DFT results

K₃As (Fm-3m); r2SCAN+rVV10; net magnetic moment μ 0.00 μB per atom
MnNbBr₄Cl₂ (C2); r2SCAN+U+rVV10 (remark: the magnetic order is undecided); net magnetic moment μ 0.50 μB per atom
TiFeAs (P4/nmm); DFT (PBEsol) (remark: the magnetic order is undecided); net magnetic moment μ 0.18 μB per atom
O'3-NaNiO₂ (C2/m); DFT (PBE); net magnetic moment μ 0.00 μB per atom